Calculated properties

CdLiCsO₂(010) (#2), slab thickness = 5.6 Å | r²SCAN+D4 (remark: doubtful: it includes the strain energy of another functional's geometry) | surface energy per unit area: 0.6 J/m^2
Ag₃CsSe₂(100) (#12), slab thickness = 22.8 Å | HSE06 | surface energy per unit area: 0.4 J/m^2
chalcopyrite CdSiSb₂(110), slab thickness = 4.5 Å | PBEsol | surface energy per unit area: 0.5 J/m^2
SnMnSb₂O₈(010) (#65), slab thickness = 10.2 Å | PET-OMat-S (machine-learned potential) (remark: not the ground state) | surface energy per unit area: 0.5 J/m^2
YBiO4 (C2/c), (010) surface, 11.0 Å film | MACE-MPA-0+D3(BJ) (machine-learned potential) | surface energy per unit area: 1.4 J/m^2
EuAl2Ge2 (P-3m1), (11-20) surface, 6.3 Å film | HSE12 (remark: doubtful: it includes the strain energy of another functional's geometry) | surface energy per unit area: 0.9 J/m^2
Au₂Ca₅(001) (#15), slab thickness = 7.6 Å | r²SCAN+D3(BJ)-ATM | surface energy per unit area: 0.8 J/m^2
GaMg(110) (#63), slab thickness = 11.0 Å | optB86b-vdW (remark: doubtful: it includes the strain energy of another functional's geometry) | surface energy per unit area: 0.9 J/m^2
TaPt2Ni (Pmmn), (100) surface, 11.0 Å film | HSE06 (remark: doubtful: it includes the strain energy of another functional's geometry) | surface energy per unit area: 2.2 J/m^2
AlZn₂Cu(100) (#59), slab thickness = 6.4 Å | r²SCAN | surface energy per unit area: 0.8 J/m^2
MoNb₅Ti₂(100) (#139), slab thickness = 9.1 Å | rev-vdW-DF2 (remark: doubtful: it includes the strain energy of another functional's geometry) | surface energy per unit area: 2.3 J/m^2
SrCF(010) (#12), slab thickness = 8.1 Å | r²SCAN | surface energy per unit area: 0.7 J/m^2
RhLaGe(001) (#12), slab thickness = 5.2 Å | r²SCAN | surface energy per unit area: 0.8 J/m^2
CoAuK₂O₄(010) (#38), slab thickness = 6.6 Å | HSE06 | surface energy per unit area: 0.2 J/m^2
Cu₄Pt(001) (#87), slab thickness = 7.4 Å | optB88-vdW (remark: doubtful: it includes the strain energy of another functional's geometry) | surface energy per unit area: 1.9 J/m^2
YLiF₄(001) (#88), slab thickness = 8.0 Å | PBEsol | surface energy per unit area: 0.7 J/m^2
Sc4Ru3Fe (I4/mmm), (100) surface, 11.2 Å film | r²SCAN | surface energy per unit area: 1.9 J/m^2
Al₂GaSb₃(010) (#9), slab thickness = 13.0 Å | HSE06 | surface energy per unit area: 0.6 J/m^2
Bi₃PtBa(010) (#31), slab thickness = 13.1 Å | vdW-DF-C09 (remark: doubtful: it includes the strain energy of another functional's geometry) | surface energy per unit area: 0.5 J/m^2
In₄Sr₃Ge₂(010) (#12), slab thickness = 9.2 Å | PBEsol | surface energy per unit area: 0.8 J/m^2
CdS(010) (#59), slab thickness = 6.4 Å | LDA (remark: doubtful: it includes the strain energy of another functional's geometry) | surface energy per unit area: 0.4 J/m^2
CuAgF₆(112̄0) (#148), slab thickness = 13.1 Å | HISS (remark: doubtful: it includes the strain energy of another functional's geometry) | surface energy per unit area: 0.6 J/m^2
Al₂GaPdRh₂Hf₃(010) (#38), slab thickness = 18.6 Å | PBEsol | surface energy per unit area: 2.4 J/m^2
NiRb₂Br₄Cl₂(101) (#139), slab thickness = 11.6 Å | r²SCAN | surface energy per unit area: 0.1 J/m^2
BiMgCs(100) (#129), slab thickness = 10.0 Å | BLYP+D3(BJ) (remark: doubtful: it includes the strain energy of another functional's geometry) | surface energy per unit area: 0.6 J/m^2
RhCo5Ni2 (Pmmn), (100) surface, 6.0 Å film | PBEsol | surface energy per unit area: 2.4 J/m^2
CoZr₃Ge₂(100) (#62), slab thickness = 10.6 Å | r²SCAN | surface energy per unit area: 1.7 J/m^2
Zn₄AuCa₅(110) (#123), slab thickness = 7.6 Å | HSE06 (remark: doubtful: it includes the strain energy of another functional's geometry) | surface energy per unit area: 0.7 J/m^2
ordered ZrIn₀.₅Al₀.₅(110) (#47), slab thickness = 5.0 Å | PBEsol | surface energy per unit area: 1.6 J/m^2
Al₃Ni₂Pd(101) (#123), slab thickness = 11.1 Å | LDA (remark: doubtful: it includes the strain energy of another functional's geometry) | surface energy per unit area: 2.3 J/m^2
Ni₂RuY₃(101) (#123), slab thickness = 12.7 Å | r²SCAN | surface energy per unit area: 1.7 J/m^2
PdIrRu(112̄0) (#156), slab thickness = 8.1 Å | rev-vdW-DF2 (remark: doubtful: it includes the strain energy of another functional's geometry) | surface energy per unit area: 2.9 J/m^2